Computed values

InGaZnO₄ (amorphous), O atom (bonded to 2 In, 1 Ga and 1 Zn; 3.74 Å from the defect) at an O vacancy (charge +2; the missing O was bonded to 1 In, 1 Ga and 2 Zn; nearest metals Ga at 2.0 Å, Zn at 2.1 Å, Zn at 2.2 Å, In at 2.4 Å and Ga at 3.5 Å); LAK on r²SCAN geometries (remark: such values missed their lab check; a learned potential made the glass); quadrupole coupling C_Q of ¹⁷O 2.22 MHz